compound  case  functional  remark  result
gaseous Co(CO)2(NO)(NMe3)  name: dicarbonyl(nitrosyl)(trimethylamine)cobalt  binary-encounter-Bethe (BEB) theory on G0W0 levels//ωB97X-D3(BJ)  not checked against measurements; spin-contaminated  maximum total electron ionization cross section σ$_{max}$ 24.8 Å²; electron kinetic energy at the ionisation cross-section peak (E$_{peak}$) 90 eV
gaseous Al(allyl)2  name: bis(allyl)aluminium  binary-encounter-Bethe (BEB) theory on Hartree-Fock orbitals with an ωB97M-V threshold  this method missed its lab check  maximum total electron ionization cross section σ$_{max}$ 18.4 Å²
gaseous BMe(NMe3)  name: methyl(trimethylamine)boron  binary-encounter-Bethe (BEB) theory on G0W0 levels//ωB97X-D3(BJ)  this method missed its lab check  maximum total electron ionization cross section σ$_{max}$ 18.1 Å²
gaseous BOF  name: fluorooxoboron  binary-encounter-Bethe (BEB) theory on G0W0 levels//ωB97X-D3(BJ)  this method missed its lab check  maximum total electron ionization cross section σ$_{max}$ 4.08 Å²